Simulation summary

compound	case	method	remark	reaction energy from the separated reactants to the adsorbed products [eV]
clean (0001) facet of Ru	reaction Ta(NtBu)(NMe2)3 → Ta(NtBu)(NMe2)2* + NMe2* (Ta(NtBu)(NMe2)3 = (tert-butylimido)tris(dimethylamido)tantalum), 1.01 nm² supercell	rev-vdW-DF2//r2SCAN+rVV10	not checked against measurements	-3.65
bare Mo(110)	reaction Mo-[C3H7Si]* + MoO2Cl2 → Mo-MoOCl2(O[C3H7Si])* at a full inhibitor layer of trichloro(propyl)silane (bound by Si(nPr)Cl3 → SiC3H7* + 3 Cl*; 2.0 per nm²), 1.54 nm² cell	rev-vdW-DF2//r2SCAN+rVV10	not checked against measurements	-1.32